Task: estimate the SevenNet-l3i5 (machine-learned potential) result for ScZrTaO6 in P42nm.
Answer: bulk modulus 197 GPa

Task: estimate the DFT-r2SCAN result for W substituting for V in VPt7Ge2 in I4/mmm (1 in 5).
Answer: lattice constant a 3.951 Å, lattice constant c 20.43 Å, mean distance from the doped site to its 12 nearest neighbours 2.766 Å and change in volume per atom 0.313 %

Q: What does DFT-r2SCAN give for tetragonal Co₃Pt (100) in I4/mmm, No. 139 (5.4 Å slab)?
A: The theoretical band gap is 0.0 eV.

Q: What does HISS give for orthorhombic ordered ZrFe₄Si₀.₅Ge₁.₅ in Amm2, No. 38 (remark: doubtful: the cell isn't fully relaxed)?
A: The volume is 15 Å³ per atom.

Task: estimate the DFT-HSE06 result for Ag(Mg) (site 2 of 2) in orthorhombic ordered Mg₀.₇₅Hg₀.₂₅S in Pmn2₁, No. 31 (substituted fraction x = 1/12) (remark: doubtful: it includes the strain energy of another functional's geometry).
Answer: substitution energy 4.2 eV

Task: estimate the DFT-r2SCAN result for Pb(Al) (site 2 of 3) in rhombohedral Al₃B₂P₅ in R3m, No. 160 (substituted fraction x = 1/9).
Answer: lattice constant a 3.615 Å, lattice constant c 45.87 Å, mean distance from the doped site to its 4 nearest neighbours 2.547 Å and change in volume per atom 2.073 %

Q: What does DFT-r2SCAN give for a neutral Ni vacancy in a sheet of IrNi3Se8 (36-atom cell)?
A: The density of states within about 0.4 eV of the Fermi level is 0.390 states/eV per atom.

Task: estimate the WC result for rhombohedral Ga₂Al₂BAs₅ (11-20) in R3m, No. 160 (3.9 Å slab).
Answer: electron affinity 3.7 eV

Q: What does DFT-r2SCAN give for Ge substituting for Al in Fr2TlAlF6 in Fm-3m (1 in 4)?
A: The lattice constant a is 9.203 Å, the mean distance from the doped site to its 6 nearest neighbours is 1.964 Å and the change in volume per atom is 2.251 %.

Q: What does PET-MAD-S 1.6 (machine-learned potential) give for LiB6C in Amm2?
A: The bulk modulus is 170 GPa.

Task: estimate the r2SCAN+SOC result for Pd substituting for Au in Ba2AuAg3Sn4 in P-4m2 (1 in 4).
Answer: density of states within about 0.4 eV of the Fermi level 0.464 states/eV per atom

Task: estimate the DFT-r2SCAN result for a neutral Ni vacancy in Y2PtNiC in P4/mmm (30-atom cell).
Answer: mean outward shift of the defect site's first shell of neighbours 0.056 Å and largest shift of a host atom 0.067 Å